Relaxed structures from a DFT study of these cases:
- an N vacancy with added O near the interface of SiO2 on Si3N4 (model 2)
- an N vacancy near the interface of SiO2 on Si3N4 (model 2)

They can include metastable forms and reference structures, such as a clean host or a free molecule. Learned potentials proposed many of the starting structures, and made any amorphous part.

A periodic cell (H17N80O72Si94, charge -1), relaxed in r2SCAN:
263
Lattice="11.3 0 0 0 11.3 0 -0.2279 0.9257 25.4412" pbc="T T T"
Si 1.498 0.658 0.147
O 9.85 2.135 0.108
O 3.091 3.389 0.141
O 10.486 9.254 0.097
H 6.297 5.005 0.374
H 2.405 9.145 0.687
N 7.222 5.16 0.758
O 10.646 6.541 0.832
Si 8.694 1.28 0.899
N 2.065 5.827 0.883
H 7.604 8.986 0.944
O 2.887 0.931 0.984
N 0.307 0.144 1.244
H 2.567 6.652 1.199
N 6.946 8.275 1.222
N 7.318 2.334 1.35
Si 0.207 9.691 1.292
Si 3.065 2.472 1.485
N 1.803 9.075 1.499
N 9.57 4.218 1.57
Si 7.283 6.61 1.663
Si 7.864 3.937 1.802
H 5.631 0.428 1.904
N 1.537 2.996 2.221
Si 1.697 4.815 2.229
Si 10.159 5.739 2.185
Si 5.981 1.772 2.402
N 9.185 0.822 2.508
N 4.462 2.725 2.493
N 5.813 6.643 2.503
Si 5.833 8.331 2.541
Si 10.775 0.177 2.775
N 8.7 6.499 2.76
N 10.772 9.753 2.825
N 4.269 8.877 2.927
Si 2.636 9.295 3.015
N 0.334 5.552 3.058
H 5.327 6.003 3.101
H 10.108 9.113 3.232
H 2.649 0.365 3.252
N 7.463 4.241 3.497
N 2.725 4.878 3.597
N 2.781 10.845 3.816
Si 1.064 2.434 3.897
Si 3.759 3.51 3.946
Si 8.425 1.207 4.016
N 6.76 1.723 3.974
N 0.235 0.923 4.122
N 6.426 8.913 4.103
Si 8.138 5.657 4.185
N 1.911 8.28 4.205
H 0.956 8.599 4.366
Si 1.176 5.069 4.51
N 2.624 2.393 4.595
Si 4.764 8.775 4.608
Si 6.679 3.321 4.735
N 0.309 3.621 4.913
N 9.149 2.422 5.06
N 5.018 3.75 5.073
N 9.537 5.444 5.221
N 6.972 6.409 5.212
N 4.199 7.192 5.201
N 8.808 11.241 5.201
Si 7.272 8.112 5.341
Si 2.54 7.421 5.531
N 8.955 8.221 5.545
Si 3.3 11.129 5.454
Si 10.039 3.815 5.639
Si 0.371 0.249 5.803
N 1.701 5.915 5.829
N 4.194 9.763 5.853
Si 9.412 9.823 5.991
N 11.157 9.883 5.968
N 4.228 1.1 6.201
Si 2.791 2.016 6.25
Si 5.492 6.687 6.152
N 1.928 0.485 6.346
Si 9.166 1.25 6.308
N 7.317 3.781 6.283
Si 9.529 6.77 6.411
N 6.199 8.212 6.71
Si 4.812 3.844 6.833
N 10.719 1.136 6.941
N 2.02 8.025 7.095
N 3.137 3.467 7.157
N 10.966 7.214 7.204
Si 0.48 8.813 7.215
Si 5.27 9.563 7.228
N 5.417 5.444 7.31
N 10.123 3.766 7.441
Si 7.16 5.153 7.386
Si 1.217 6.45 7.361
N 6.084 11.046 7.454
N 8.153 1.422 7.65
N 8.745 10.016 7.559
Si 4.976 1.043 7.724
N 8.534 6.15 7.664
N 5.576 2.628 7.83
Si 7.246 2.828 7.757
Si 7.626 11.15 8.132
Si 10.79 2.326 8.184
H 9.027 9.336 8.258
N 1.098 2.606 8.634
Si 2.321 3.77 8.626
Si 9.226 4.8 8.585
H 11.066 10.495 8.639
N 1.78 5.457 8.685
N 4.56 9.348 8.726
N 0.11 9.545 8.69
N 7.651 4.122 8.767
H 4.1 8.447 8.935
N 4.203 0.77 9.274
H 7.57 11.015 9.544
N 10.358 1.84 9.891
N 10.054 5.195 10.004
N 3.661 7.261 10.046
Si 4.431 10.494 9.965
N 3.194 3.39 10.134
Si 2.177 6.383 10.082
Si -0.025 8.815 10.238
Si 0.714 2.123 10.256
H 4.541 6.827 10.29
N 1.321 7.805 10.432
Si 3.53 1.734 10.53
H 7.042 8.341 10.508
N 9.701 8.073 10.57
N 1.91 1.099 10.829
N 3.023 10.048 10.946
Si 9.592 6.47 11.049
Si 2.86 8.382 11.12
N 5.708 10.7 11.127
N 7.82 1.596 11.185
N 0.718 3.505 11.233
Si 8.208 8.68 11.331
N 0.169 10.094 11.337
N 8.547 10.353 11.283
H 7.252 2.399 11.431
Si 9.493 1.886 11.483
Si 2.291 3.953 11.532
Si 10.691 4.465 11.491
N 2.284 5.598 11.603
O 8.044 6.211 11.627
Si 1.657 10.926 11.643
Si 7.259 11.364 11.656
N 4.395 1.6 12.093
N 9.563 3.451 12.232
Si 10.018 10.482 12.206
N 10.749 6.011 12.273
O 4.698 5.344 12.408
N 10.256 0.825 12.639
Si 5.098 11.364 12.579
N 3.268 7.845 12.692
Si 3.318 6.164 12.836
O 2.677 3.37 12.978
O 7.105 3.917 13.023
N 8.065 8.257 13.044
Si 7.798 6.601 13.261
N 6.637 11.453 13.32
H 3.618 8.503 13.372
N 1.575 11.201 13.355
Si 3.936 2.525 13.501
Si 5.776 4.734 13.455
O 4.098 10.496 13.485
Si 8.656 3.95 13.582
Si 9.31 9.212 13.928
O 6.392 6.153 13.996
Si 10.479 6.371 13.958
N 8.941 5.585 14.119
Si -0.051 11.427 14.103
O 4.962 3.562 14.239
Si 2.931 11.271 14.33
O 2.954 5.736 14.36
O 10.286 7.943 14.395
O 3.524 1.464 14.634
O 8.886 2.906 14.799
O 0.371 5.813 14.909
Si 7.03 11.062 14.942
O 8.352 10.089 14.996
O 0.386 1.163 15.342
Si 1.849 5.609 15.534
O 5.756 10.33 15.691
O 7.23 1.141 15.825
O 2.984 10.524 15.76
Si 8.376 2.228 16.176
O 1.844 4.13 16.203
Si 4.386 10.174 16.529
O 2.26 6.722 16.644
Si 11.102 0.956 16.844
O 9.527 1.338 16.901
O 4.179 8.632 16.965
O 7.892 3.495 17.119
O 3.058 2.079 17.318
Si 1.808 3.091 17.441
O 9.073 5.97 17.4
O 10.742 8.117 17.499
O 0.17 10.773 17.481
O 0.496 2.177 17.656
Si 3.04 7.713 17.658
O 4.441 11.14 17.831
Si 7.961 4.89 17.957
O 6.465 5.563 18.08
Si 0.322 9.315 18.201
Si 10.17 6.801 18.274
O 1.873 8.715 18.298
Si 3.81 1.186 18.424
O 3.99 6.782 18.645
O 0.156 5.908 18.742
O 1.901 3.938 18.818
O 4.994 2.114 19.024
Si 5.305 5.966 19.171
O 8.536 4.604 19.445
O 2.772 0.837 19.647
O 9.45 7.331 19.639
Si 0.901 4.83 19.709
O 10.928 9.49 19.696
O 4.738 4.604 19.853
O 8.836 2.145 20.105
Si 4.991 3.091 20.309
O 10.989 3.914 20.337
Si 9.385 3.672 20.443
O 6.048 6.776 20.381
Si 9.94 8.54 20.591
O 6.488 11.779 20.74
O 1.919 5.509 20.777
Si 7.53 1.71 20.968
O 6.472 2.966 20.983
Si 2.982 1.154 21.224
O 8.596 9.199 21.233
O 3.782 2.593 21.308
O 10.839 7.959 21.815
O 4.017 11.34 21.82
O 1.57 1.107 22.035
O 8.953 4.014 21.96
Si 5.953 6.523 21.986
Si 2.701 6.063 22.099
Si 5.608 11.325 22.066
O 4.328 6.274 22.229
O 2.16 7.578 22.25
O 6.147 9.853 22.326
O 8.198 1.329 22.408
Si 7.57 9.116 22.505
O 6.667 5.206 22.562
O 1.131 9.935 22.571
O 6.937 7.628 22.713
Si 0.836 8.363 22.687
Si 0.818 11.418 23.106
Si 7.942 4.434 23.156
O 2.161 5.06 23.256
O 5.902 0.929 23.406
O 10.505 11.566 23.366
O 8.406 9.835 23.723
Si 7.355 1.575 23.773
O 7.254 3.171 23.923
O 8.882 5.195 24.228
O 0.549 7.999 24.224
Si 9.367 10.971 24.423
O 1.026 2.839 24.562
Si 1.554 4.387 24.588
O 1.517 11.629 24.566
N 0.139 5.268 25.072
N 8.25 12.204 25.103
Si 9.854 4.666 25.439
Si 0.404 6.952 25.418

A periodic cell (H17N80O72Si94, net moment 1 μB), relaxed in r2SCAN:
263
Lattice="11.3 0 0 0 11.3 0 -0.2279 0.9257 25.4412" pbc="T T T"
Si 1.51 0.642 0.131
O 9.864 2.131 0.102
O 3.1 3.373 0.105
O 10.486 9.241 0.108
H 6.317 5.016 0.365
H 2.417 9.135 0.683
N 7.241 5.17 0.754
O 10.685 6.541 0.814
Si 8.712 1.278 0.897
N 2.1 5.808 0.872
H 7.618 9.001 0.926
O 2.899 0.925 0.969
N 0.322 0.138 1.236
H 2.614 6.632 1.171
N 6.968 8.287 1.215
Si 0.219 9.685 1.292
N 7.343 2.341 1.351
Si 3.085 2.47 1.46
N 1.82 9.079 1.5
N 9.592 4.226 1.559
Si 7.309 6.622 1.652
Si 7.888 3.946 1.792
H 5.658 0.432 1.906
N 1.568 3.003 2.214
Si 1.726 4.817 2.223
Si 10.189 5.746 2.166
Si 6.005 1.781 2.394
N 9.211 0.829 2.508
N 4.482 2.731 2.475
N 5.848 6.656 2.51
Si 5.86 8.344 2.534
N 8.732 6.514 2.745
Si 10.801 0.181 2.769
N 10.794 9.757 2.833
N 4.297 8.892 2.923
N 0.362 5.559 3.047
Si 2.662 9.31 3.007
H 5.352 6.01 3.092
H 2.723 0.378 3.239
H 10.112 9.126 3.224
N 7.495 4.258 3.491
N 2.754 4.89 3.594
N 2.813 10.86 3.814
Si 1.099 2.444 3.886
Si 3.789 3.522 3.93
Si 8.451 1.223 4.008
N 6.785 1.738 3.971
N 0.265 0.935 4.114
N 6.455 8.929 4.1
Si 8.168 5.678 4.169
N 1.94 8.305 4.208
H 0.98 8.612 4.356
Si 1.207 5.087 4.5
N 2.659 2.403 4.588
Si 4.793 8.797 4.6
Si 6.71 3.337 4.723
N 0.344 3.634 4.906
N 9.176 2.442 5.055
N 5.05 3.765 5.061
N 9.568 5.469 5.211
N 7.008 6.425 5.216
N 4.229 7.217 5.206
N 8.836 11.26 5.202
Si 7.304 8.131 5.334
Si 3.336 11.146 5.45
Si 2.569 7.443 5.528
N 8.988 8.243 5.534
Si 10.072 3.84 5.615
Si 0.41 0.271 5.79
N 1.72 5.941 5.822
N 4.242 9.788 5.855
Si 9.448 9.842 5.978
N 11.191 9.909 5.974
Si 5.525 6.71 6.15
N 4.27 1.116 6.203
Si 2.832 2.035 6.239
N 1.965 0.506 6.346
Si 9.197 1.27 6.3
N 7.346 3.798 6.277
Si 9.563 6.795 6.397
N 6.242 8.232 6.714
Si 4.855 3.865 6.818
N 10.755 1.161 6.929
N 3.179 3.489 7.147
N 2.051 8.049 7.099
N 10.991 7.249 7.211
Si 0.517 8.846 7.22
Si 5.315 9.584 7.224
N 5.452 5.465 7.306
Si 1.239 6.481 7.349
N 10.158 3.804 7.422
Si 7.197 5.178 7.367
N 6.132 11.064 7.495
N 8.791 10.025 7.555
Si 5.022 1.068 7.719
N 8.197 1.44 7.66
N 8.569 6.178 7.657
N 5.614 2.652 7.831
Si 7.286 2.85 7.75
Si 10.826 2.369 8.14
Si 7.686 11.162 8.144
H 9.025 9.3 8.224
N 1.124 2.658 8.616
Si 2.361 3.81 8.602
Si 9.263 4.832 8.568
H 11.043 10.514 8.615
N 1.81 5.489 8.677
N 4.596 9.37 8.725
N 0.167 9.599 8.703
N 7.695 4.144 8.76
H 4.117 8.48 8.92
N 4.253 0.797 9.28
H 7.687 10.991 9.567
N 10.379 1.891 9.855
N 10.097 5.232 9.997
N 3.693 7.288 10.042
Si 4.486 10.522 9.955
N 3.219 3.421 10.125
Si 2.207 6.417 10.067
Si 0.74 2.171 10.22
Si 0.022 8.861 10.239
H 4.578 6.853 10.266
N 1.359 7.845 10.429
Si 3.562 1.766 10.51
H 7.097 8.45 10.496
N 9.749 8.12 10.582
N 1.931 1.13 10.78
N 3.071 10.084 10.948
Si 9.635 6.506 11.034
Si 2.901 8.412 11.11
N 5.761 10.71 11.137
N 7.835 1.599 11.192
N 0.74 3.519 11.249
Si 8.269 8.719 11.328
Si 9.492 1.96 11.389
H 7.243 2.4 11.388
N 0.226 10.107 11.391
Si 2.32 3.985 11.518
Si 10.722 4.504 11.486
N 8.646 10.381 11.454
N 2.298 5.629 11.591
O 8.075 6.263 11.599
Si 1.71 10.969 11.601
Si 7.299 11.371 11.702
N 4.414 1.615 12.09
N 9.571 3.487 12.206
N 10.767 6.047 12.282
Si 10.139 10.54 12.325
O 4.715 5.362 12.39
N 10.326 0.932 12.553
Si 5.115 11.378 12.574
N 3.308 7.878 12.68
Si 3.342 6.195 12.817
O 2.712 3.4 12.964
O 7.121 3.938 13.008
N 8.107 8.267 13.036
Si 7.829 6.595 13.237
N 1.592 11.382 13.319
N 6.644 11.458 13.348
Si 5.792 4.76 13.438
H 3.657 8.521 13.373
Si 3.965 2.554 13.493
O 4.089 10.52 13.47
Si 8.667 3.946 13.577
Si 0.253 1.154 13.76
O 6.415 6.186 13.959
Si 10.496 6.367 13.977
Si 9.25 9.161 13.998
N 8.956 5.581 14.109
O 4.989 3.588 14.232
O 2.985 5.789 14.345
Si 2.951 11.308 14.326
O 10.264 7.933 14.471
O 3.534 1.502 14.637
O 8.893 2.882 14.791
O 0.396 5.8 14.901
O 8.357 10.091 15.049
Si 7.011 11.063 14.975
O 11.069 11.78 15.173
Si 1.887 5.62 15.518
O 5.736 10.316 15.691
O 2.971 10.553 15.746
O 7.217 1.142 15.837
O 1.956 4.125 16.131
Si 8.342 2.249 16.196
Si 4.363 10.167 16.539
O 2.242 6.719 16.652
Si 10.947 0.785 16.756
O 9.464 1.396 17.014
O 4.128 8.629 16.956
O 0.599 2.027 17.119
O 7.818 3.53 17.072
O 3.145 2.082 17.312
Si 1.842 3.022 17.304
O 9.024 5.965 17.407
O 10.699 8.075 17.533
O 0.062 10.707 17.533
Si 3.008 7.707 17.68
O 4.441 11.117 17.841
Si 7.899 4.898 17.955
O 6.413 5.581 18.066
Si 10.128 6.758 18.306
O 1.833 8.697 18.319
Si 0.27 9.258 18.26
Si 3.832 1.173 18.445
O 1.713 3.765 18.729
O 0.116 5.851 18.727
O 3.957 6.787 18.667
O 5.018 2.079 19.06
Si 5.271 5.956 19.184
O 8.465 4.571 19.433
O 2.764 0.826 19.639
Si 0.837 4.734 19.669
O 9.425 7.271 19.684
O 10.888 9.431 19.749
O 4.707 4.576 19.829
O 8.767 2.119 20.106
Si 4.969 3.076 20.332
O 10.914 3.86 20.32
Si 9.31 3.645 20.442
O 6.031 6.742 20.394
Si 9.878 8.494 20.642
O 1.916 5.371 20.704
O 6.445 11.753 20.777
Si 7.483 1.684 20.999
O 6.432 2.949 21.034
Si 2.951 1.143 21.225
O 8.523 9.161 21.243
O 3.736 2.59 21.303
O 3.981 11.341 21.846
O 10.754 7.948 21.891
O 1.529 1.085 22.015
O 8.896 4.008 21.955
Si 2.655 6.001 22.03
Si 5.908 6.497 22.002
O 2.074 7.507 22.112
Si 5.569 11.312 22.109
O 4.277 6.24 22.192
O 8.174 1.309 22.426
O 6.098 9.84 22.378
Si 7.52 9.094 22.537
O 1.132 9.905 22.545
O 6.619 5.188 22.601
O 6.877 7.608 22.737
Si 0.82 8.335 22.666
Si 0.803 11.382 23.094
Si 7.91 4.423 23.173
O 2.126 5.026 23.211
O 5.879 0.922 23.441
O 10.49 11.52 23.359
O 8.382 9.811 23.741
Si 7.34 1.56 23.797
O 7.243 3.156 23.948
O 8.879 5.183 24.222
O 0.636 7.983 24.219
Si 9.358 10.946 24.431
O 1.026 2.818 24.547
O 1.512 11.607 24.549
Si 1.554 4.365 24.563
N 0.152 5.259 25.058
N 8.253 12.191 25.116
Si 9.865 4.663 25.426
Si 0.442 6.937 25.405

A periodic cell (H17N80O72Si94, net moment 1 μB), relaxed in r2SCAN:
263
Lattice="11.3 0 0 0 11.3 0 -0.2279 0.9257 25.4412" pbc="T T T"
Si 1.508 0.656 0.148
O 9.858 2.133 0.109
O 3.099 3.39 0.136
O 10.489 9.254 0.106
H 6.306 5.008 0.373
H 2.416 9.144 0.691
N 7.231 5.162 0.761
O 10.657 6.543 0.832
Si 8.702 1.279 0.899
N 2.075 5.828 0.878
H 7.613 8.991 0.942
O 2.899 0.931 0.985
N 0.319 0.144 1.247
H 2.579 6.654 1.188
N 6.959 8.28 1.227
Si 0.217 9.69 1.295
N 7.329 2.334 1.354
Si 3.078 2.473 1.48
N 1.814 9.077 1.504
N 9.58 4.219 1.572
Si 7.296 6.613 1.662
Si 7.875 3.939 1.8
H 5.641 0.428 1.907
N 1.553 3 2.223
Si 1.711 4.819 2.225
Si 10.172 5.741 2.182
Si 5.993 1.773 2.401
N 9.198 0.822 2.51
N 4.475 2.728 2.492
N 5.833 6.646 2.515
Si 5.847 8.334 2.544
Si 10.789 0.177 2.775
N 8.713 6.503 2.761
N 10.786 9.753 2.833
N 4.284 8.88 2.932
Si 2.65 9.298 3.016
N 0.348 5.555 3.057
H 5.332 6 3.093
H 2.702 0.366 3.248
H 10.102 9.12 3.217
N 7.476 4.244 3.499
N 2.74 4.884 3.597
N 2.798 10.847 3.822
Si 1.083 2.436 3.893
Si 3.774 3.516 3.942
Si 8.437 1.21 4.012
N 6.772 1.724 3.977
N 0.251 0.926 4.123
N 6.44 8.914 4.112
Si 8.15 5.661 4.181
N 1.926 8.289 4.213
H 0.966 8.596 4.36
Si 1.192 5.075 4.506
N 2.643 2.396 4.595
Si 4.777 8.779 4.609
Si 6.691 3.322 4.732
N 0.327 3.623 4.912
N 9.162 2.426 5.061
N 5.032 3.752 5.076
N 9.55 5.449 5.222
N 6.989 6.407 5.227
N 4.213 7.199 5.213
N 8.822 11.244 5.203
Si 7.287 8.113 5.345
Si 2.553 7.426 5.535
N 8.971 8.223 5.545
Si 3.319 11.129 5.457
Si 10.056 3.821 5.625
Si 0.393 0.253 5.796
N 1.709 5.922 5.83
N 4.219 9.768 5.863
Si 9.431 9.825 5.982
N 11.175 9.89 5.978
N 4.252 1.1 6.206
Si 2.815 2.018 6.244
Si 5.506 6.69 6.159
Si 9.18 1.252 6.304
N 7.327 3.779 6.286
N 1.948 0.49 6.352
Si 9.545 6.775 6.406
N 6.223 8.212 6.724
Si 4.834 3.847 6.833
N 10.735 1.138 6.938
N 2.034 8.029 7.106
N 3.157 3.466 7.161
N 10.975 7.225 7.215
Si 0.497 8.823 7.222
Si 5.291 9.56 7.233
N 5.433 5.446 7.319
N 10.14 3.777 7.434
Si 7.178 5.158 7.377
Si 1.225 6.458 7.357
N 6.104 11.042 7.5
N 8.768 10.01 7.557
Si 4.998 1.047 7.727
N 8.174 1.421 7.659
N 8.552 6.157 7.667
N 5.593 2.631 7.844
Si 7.265 2.83 7.758
Si 7.66 11.146 8.143
Si 10.805 2.339 8.157
H 8.998 9.283 8.226
N 1.102 2.626 8.635
Si 2.335 3.781 8.617
Si 9.244 4.807 8.575
H 11.022 10.487 8.625
N 1.785 5.461 8.685
N 4.573 9.338 8.732
N 0.139 9.567 8.706
N 7.675 4.123 8.768
H 4.097 8.447 8.929
N 4.22 0.769 9.282
H 7.651 10.988 9.563
N 10.36 1.848 9.875
N 10.077 5.206 10.003
Si 4.455 10.493 9.957
N 3.192 3.393 10.141
Si 2.175 6.382 10.081
N 3.664 7.251 10.061
Si 0.718 2.135 10.241
Si -0.011 8.825 10.239
H 4.546 6.813 10.289
N 1.327 7.811 10.438
Si 3.537 1.737 10.519
H 7.054 8.401 10.464
N 9.711 8.089 10.585
N 1.91 1.096 10.801
Si 9.602 6.476 11.039
N 3.046 10.043 10.952
Si 2.87 8.374 11.126
N 5.731 10.692 11.134
N 7.819 1.586 11.191
N 0.71 3.486 11.262
Si 8.213 8.684 11.31
Si 9.479 1.932 11.415
H 7.235 2.388 11.401
N 0.186 10.081 11.381
N 8.589 10.351 11.4
Si 2.287 3.949 11.535
Si 10.698 4.477 11.493
N 2.254 5.594 11.607
O 8.04 6.229 11.596
Si 1.686 10.924 11.598
Si 7.268 11.359 11.683
N 4.389 1.592 12.095
N 9.544 3.465 12.211
N 10.734 6.02 12.29
Si 10.068 10.476 12.294
O 4.66 5.332 12.406
N 10.283 0.885 12.598
Si 5.099 11.36 12.575
N 3.249 7.842 12.707
Si 3.285 6.158 12.843
O 2.669 3.354 12.982
O 7.08 3.921 12.989
N 8.014 8.243 13.023
Si 7.773 6.57 13.23
N 1.61 11.283 13.327
N 6.631 11.453 13.338
Si 5.751 4.731 13.44
H 3.621 8.487 13.387
Si 3.937 2.523 13.501
O 4.096 10.488 13.479
Si 8.625 3.933 13.565
Si 0.036 11.704 13.891
O 6.367 6.155 13.966
Si 10.448 6.35 13.978
Si 9.188 9.128 13.956
N 8.908 5.566 14.106
O 4.959 3.558 14.241
Si 2.96 11.274 14.338
O 2.92 5.725 14.363
O 10.206 7.919 14.447
O 3.535 1.465 14.646
O 8.848 2.876 14.777
O 0.342 5.808 14.927
O 8.349 10.096 15.019
Si 6.998 11.065 14.965
O 0.238 1.114 15.323
Si 1.826 5.596 15.548
O 5.734 10.312 15.694
O 7.193 1.14 15.84
O 2.966 10.515 15.753
Si 8.331 2.241 16.181
O 1.818 4.107 16.194
Si 4.365 10.158 16.544
O 2.239 6.704 16.656
Si 11.036 0.939 16.869
O 9.473 1.341 16.917
O 4.151 8.616 16.957
O 7.859 3.515 17.097
O 3.038 2.06 17.318
Si 1.797 3.079 17.444
O 9.052 5.972 17.394
O 0.117 10.745 17.435
O 10.723 8.103 17.491
O 0.48 2.154 17.616
Si 3.018 7.701 17.67
O 4.421 11.131 17.831
Si 7.936 4.901 17.96
O 6.443 5.573 18.078
Si 0.294 9.298 18.202
Si 10.152 6.791 18.28
O 1.85 8.718 18.286
Si 3.797 1.18 18.436
O 0.14 5.899 18.737
O 3.97 6.784 18.657
O 1.871 3.921 18.816
O 4.981 2.112 19.019
Si 5.289 5.965 19.183
O 8.521 4.597 19.436
O 9.437 7.33 19.64
O 2.759 0.829 19.653
Si 0.882 4.824 19.715
O 10.901 9.496 19.684
O 4.72 4.598 19.844
O 8.817 2.142 20.101
Si 4.98 3.088 20.311
O 10.969 3.906 20.331
Si 9.365 3.668 20.445
O 6.041 6.769 20.386
Si 9.923 8.54 20.597
O 6.47 11.779 20.747
O 1.91 5.5 20.77
Si 7.515 1.706 20.974
O 6.461 2.967 20.98
Si 2.972 1.15 21.234
O 8.582 9.199 21.237
O 3.769 2.59 21.304
O 10.837 7.962 21.805
O 4.007 11.339 21.829
O 1.558 1.108 22.037
O 8.937 4.015 21.958
Si 5.945 6.52 21.995
Si 2.693 6.059 22.096
Si 5.598 11.324 22.079
O 4.32 6.268 22.224
O 2.153 7.574 22.234
O 6.139 9.854 22.337
O 8.19 1.328 22.41
Si 7.561 9.115 22.516
O 6.658 5.203 22.573
O 1.127 9.935 22.566
O 6.928 7.626 22.718
Si 0.834 8.363 22.682
Si 0.813 11.414 23.111
Si 7.936 4.433 23.165
O 2.156 5.055 23.25
O 5.896 0.931 23.415
O 10.501 11.561 23.371
O 8.404 9.83 23.731
Si 7.352 1.573 23.78
O 7.253 3.169 23.931
O 8.887 5.192 24.229
O 0.55 7.995 24.217
Si 9.367 10.967 24.431
O 1.034 2.836 24.563
Si 1.559 4.384 24.587
O 1.519 11.624 24.567
N 0.146 5.267 25.074
N 8.251 12.202 25.108
Si 9.861 4.664 25.439
Si 0.412 6.95 25.414
